Simulation summary

compound & space group & system & theory & result \\
\hline
TaZr$_4$C$_4$ & I4/m, No. 87 & - & PBEsol & logarithmic mean energy of the phonons that couple 29.8 meV; London penetration depth without defects 66 nm; coherence length without defects 102 nm; spread of the superconducting gap over the Fermi surface 82 %; product of λ and the phonons' mean square energy 991 meV² \\
RuV$_2$N & P6$_3$/mmc, No. 194 & - & PBEsol & logarithmic mean energy of the phonons that couple 27.3 meV; London penetration depth without defects 51 nm; coherence length without defects 350 nm; spread of the superconducting gap over the Fermi surface 41 %; product of λ and the phonons' mean square energy 527 meV² \\
MoNbB$_2$ & Amm2, No. 38 & spin-orbit: if heavy & r2SCAN & logarithmic mean energy of the phonons that couple 31.9 meV; London penetration depth without defects in r2SCAN, with any correction for spin-orbit coupling 41 nm; coherence length without defects in r2SCAN, with any correction for spin-orbit coupling 158 nm; spread of the superconducting gap over the Fermi surface in r2SCAN, with any correction for spin-orbit coupling 35 %; product of λ and the phonons' mean square energy in r2SCAN, with any correction for spin-orbit coupling 905 meV² \\
In$_5$Ba & P6/mmm, No. 191 & - & PBEsol & logarithmic mean energy of the phonons that couple 6.1 meV; London penetration depth without defects 52 nm; coherence length without defects 140 nm; spread of the superconducting gap over the Fermi surface 25 %; product of λ and the phonons' mean square energy 58 meV² \\